{"formula": "monoclinic zirconium dioxide", "sg": "P21/c", "case": "osmium replacing zirconium, net spin 3 μB at charge +1 and 2 μB at charge 0", "xc": "HISS", "remark": "the host also self-traps holes; such values missed their lab check", "vertical PL energy, valence band hole captured by the defect at q = 0 [eV]": 2.23, "vertical valence-band-to-defect transition energy, initial charge +1 [eV]": 4.08}
{"formula": "In-Ga-Zn oxide (amorphous, 2:1:2 metal atomic ratio)", "case": "O atom (neighbours Zn at 1.91 Å (which has 4 O), Zn at 2.08 Å (4 O), In at 2.09 Å (5 O), In at 2.22 Å (5 O)), defect-free, quenched sample 3, 1 eV broadening, energy scale calibrated to ZnO's measured peak", "xc": "r2SCAN with half a core hole", "remark": "not checked against measurements; a learned potential made the glass", "oxygen K-edge photoabsorption cross section at peak 1 of 3 [Mb]": 1.01, "oxygen K-edge photoabsorption cross section at peak 2 of 3 [Mb]": 1.05, "O K-edge XANES peak cross-section (peak 3 of 3) [Mb]": 0.67}
{"formula": "non-crystalline TiO2 with 4.1 surface OH groups per square nanometer", "case": "reaction O-H* + Ru(tmm)(CO)3 → O-Ru(CO)3(tmm·H)* (Ru(tmm)(CO)3 = tricarbonyl(trimethylenemethane)ruthenium) at a full inhibitor layer of trimethoxy(propyl)silane (bound by Si(nPr)(OMe)3 + H* → SiC5H13O2* + CH4O; 2.0 per nm²), 1.46 nm² cell", "xc": "rev-vdW-DF2//r2SCAN+rVV10", "remark": "not checked against measurements; one patch of a glass that a learned potential made", "TS energy relative to separated reactants [eV]": 1.48, "energy barrier with respect to the adsorbed state [eV]": 2.06, "inhibitor-induced shift in transition-state energy (inhibited minus uninhibited surface, each at its best site) [eV]": 1.12, "ΔEr for forming the adsorbed products from the non-interacting reactants [eV]": -0.02}
{"formula": "tetragonal (P42/nmc) ZrO2 co-doped with 6.25 at.% Al and 6.25 at.% V (cation basis)", "case": "stress-free, one quasi-random Zr28Al2V2O64 cell", "xc": "r2SCAN", "remark": "not checked against measurements; the tetragonal cell is distorted, and is tetragonal only on average", "smallest pseudocubic lattice constant [Å]": 5.075, "bpc (apc ≤ bpc ≤ cpc) [Å]": 5.089, "largest of the three pseudocubic cell lengths [Å]": 5.234}
{"formula": "gas-phase dissociative ionization e⁻ + Nb(NEt2)2 → Nb(NEt2)⁺ (rearranged) + NEt2 + 2 e⁻", "xc": "r2SCAN-D4//ωB97X-D3(BJ)", "remark": "not checked against measurements", "thermochemical threshold Eth(0 K) [eV]": 9.21}
{"formula": "the aqueous conversion of [Hf(C3H6NO2)(OH)3(H2O)] (distorted octahedral, singlet, ligand bound by 1 amine N and 1 carboxyl O) to [Hf(C3H7NO2)(OH)4(H2O)] (octahedral, singlet, ligand bound by 1 carboxyl O, protonated at amine N)", "case": "balanced by liquid water; ligand, in any protonation state: β-alaninate", "xc": "ωB97M-V/SMD//B3LYP-D4 with no outer waters", "remark": "not checked against measurements", "ΔG⦵ at 25 °C [kJ mol⁻¹]": 6.1}
{"formula": "NiAl", "sg": "Pm-3m", "case": "Ti-C pair (Ti on Al's site and C off-centre on a vacant Ni site), CsCl type structure, 108-site supercell, 1.96 Å apart, on lattice sites 2.48 Å apart, sharing 3 host neighbours, C beside 1 Ni and 3 Al", "xc": "r2SCAN", "remark": "not checked against measurements; the lone C has another site of nearly the same energy; may include binding to the vacancy beside C", "binding energy (positive for attraction) [eV]": 0.895}
{"formula": "anatase (TiO2)_8 containing 1 substitutional Zr at Ti positions", "case": "(101) film at -2% biaxial strain, space group Cm, the ideal anatase cell's axes", "xc": "r2SCAN+rVV10", "remark": "this method missed its lab check; the cell is polar, so this may be a frozen ferroelectric's response; r2SCAN+rVV10 missed a lab check of how strain shifts anatase's soft mode", "a-axis soft-mode frequency [1/cm]": 227, "soft-mode wavenumber along b [1/cm]": 143, "soft-mode frequency along the c axis [1/cm]": 310, "ratio of the soft-mode dielectric strength to the ionic permittivity along a": 0.33, "proportion of the ionic dielectric response along b arising from the soft phonon": 0.14, "soft-mode fraction of the ionic dielectric constant along c": 0.31}
{"formula": "HZO", "sg": "Pc", "case": "carbon replacing oxygen, an ordered alloy, in its lowest form at each charge", "xc": "r2SCAN", "remark": "not checked against measurements", "(+3/+2) triple donor level above the valence band [eV]": 2.16, "shift per unit pressure of the (+3/+2) defect level measured from the valence band edge, ET − EV [meV/GPa]": -13, "pressure derivative of the (+3/+2) level depth below the conduction-band minimum [meV/GPa]": 26}
{"formula": "the gas-phase protolysis ZrF4 + CH3OH → Zr(CH3O)F3 + HF", "xc": "transition-state theory with Eckart tunneling on ωB97M-V//ωB97X-D3(BJ)", "remark": "this method missed its lab check on rates; overstated, as the saddle lies below the reactants", "log10 of the high-pressure-limit rate constant (cm³ molecule⁻¹ s⁻¹) at 100 °C": -13.8, "log10 of the high-pressure-limit rate constant (cm³ molecule⁻¹ s⁻¹) at 200 °C": -13.6, "log10 of the high-pressure-limit rate constant (cm³ molecule⁻¹ s⁻¹) at 300 °C": -13.5, "log10 of the high-pressure-limit rate constant (cm³ molecule⁻¹ s⁻¹) at 400 °C": -13.5}
{"formula": "amorphous In-Ga-Zn oxide (In:Ga:Zn = 2:3:1)", "case": "O atom (bonded to 2 In and 1 Ga; 2.63 Å from the defect) at an O vacancy holding one H (charge -1; as H on metal; the missing O was bonded to 2 In, 1 Ga and 1 Zn; nearest metals In at 1.5 Å, In at 1.8 Å, In at 2.6 Å, In at 2.8 Å and Ga at 3.4 Å)", "xc": "LAK on r2SCAN geometries", "remark": "such values missed their lab check; a learned potential made the glass; metals trap two of the electrons, and in HSE06 such forms are almost never as stable as charge +1", "¹⁷O quadrupole coupling constant (C_Q) [MHz]": 3.87}
{"formula": "a-Si3N4 slab terminated by NH2 (4.3 nm⁻²) and NH (4.3 nm⁻²)", "case": "reaction N-H* + TaCl5 → N-TaCl4* + HCl, 1.16 nm² cell, gas at 10 Pa", "xc": "transition-state theory on r2SCAN+rVV10", "remark": "this method missed its lab check on sticking probabilities; its edge-sharing tetrahedra may be unusually reactive; one patch of a glass that a learned potential made; the adsorbed by-product has given its proton to another atom; the slab has a lower form", "log10 of the reverse rate constant in s⁻¹ at 250 °C": 8.8}